Simulation summary

We ran r²SCAN molecular dynamics on the recoil ejection of SiF from the surface of initially clean Si(100)-p(2×2) (asymmetric dimers) with 3.4 HF/nm² added (whole SiF group kicked along the outward surface normal, 3 Si–Si bonds to the surface, group's Si atom 1.51 Å below the topmost atom, 1.18 nm² cell, 0 K) (remark: this method missed its lab check on differences between elements' cohesive energies; the threshold for a recoil of one of its atoms alone could be quite different) and found that its recoil ejection threshold is 8.44 eV and its ratio of the recoil energy threshold to the removal energy with atoms held fixed is 1.32.